Computed values

Q: What does r²SCAN give for monoclinic Sc2Se2S (C2/m)?
A: The maximum phonon frequency is 357 1/cm, the frequency of the uppermost LO branch as q → 0 is 357 1/cm, the phonon band center is 185 1/cm, the Θ_D from the first moment of the phonon DOS is 355 K, the maximum phonon gap width Δω_max is 0 1/cm and the energy of zero-point lattice vibrations is 34.4 meV atom⁻¹.

Q: What does r²SCAN give for orthorhombic silicon disulfide (Pna21)?
A: The maximum phonon frequency is 595 1/cm, the frequency of the uppermost LO branch as q → 0 is 595 1/cm, the phonon band center is 302 1/cm, the Θ_D from the first moment of the phonon DOS is 580 K, the maximum phonon gap width Δω_max is 45 1/cm and the energy of zero-point lattice vibrations is 56.2 meV atom⁻¹.

Task: estimate the r2SCAN+rVV10 result for triclinic GaPSe2S2 (P1).
Answer: maximum phonon frequency 550 1/cm, frequency of the uppermost LO branch as q → 0 547 1/cm, phonon band center 226 1/cm, Θ_D from the first moment of the phonon DOS 434 K, maximum phonon gap width Δω_max 58 1/cm and energy of zero-point lattice vibrations 42.1 meV atom⁻¹

Task: estimate the r²SCAN result for U2RuC2 (I4/mmm).
Answer: maximum phonon frequency 581 1/cm, phonon band center 248 1/cm, Θ_D from the first moment of the phonon DOS 476 K, maximum phonon gap width Δω_max 177 1/cm, energy of zero-point lattice vibrations 46.1 meV atom⁻¹ and heat capacity per unit mass at constant volume and 298 K 0.178 kJ/(kg K)

Q: What does r²SCAN give for triclinic Li2Sr6Cr2ON8 (P-1)?
A: The maximum phonon frequency is 862 1/cm, the phonon band center is 345 1/cm, the Θ_D from the first moment of the phonon DOS is 663 K, the maximum phonon gap width Δω_max is 154 1/cm, the energy of zero-point lattice vibrations is 64.2 meV atom⁻¹ and the heat capacity per unit mass at constant volume and 298 K is 0.475 kJ/(kg K).

Q: What does r²SCAN give for Ta8W (I4/mmm)?
A: The maximum phonon frequency is 174 1/cm, the phonon band center is 125 1/cm, the Θ_D from the first moment of the phonon DOS is 240 K, the maximum phonon gap width Δω_max is 0 1/cm, the energy of zero-point lattice vibrations is 23.2 meV atom⁻¹ and the heat capacity per unit mass at constant volume and 298 K is 0.133 kJ/(kg K).

Q: What does r²SCAN give for rhombohedral HgCd2O3 (R-3m)?
A: The maximum phonon frequency is 715 1/cm and the frequency of the uppermost LO branch as q → 0 is 714 1/cm.

Q: What does r²SCAN give for hexagonal La3NiGaS7 (P63)?
A: The maximum phonon frequency is 386 1/cm, the frequency of the uppermost LO branch as q → 0 is 386 1/cm, the phonon band center is 187 1/cm, the Θ_D from the first moment of the phonon DOS is 359 K, the maximum phonon gap width Δω_max is 31 1/cm and the energy of zero-point lattice vibrations is 34.8 meV atom⁻¹.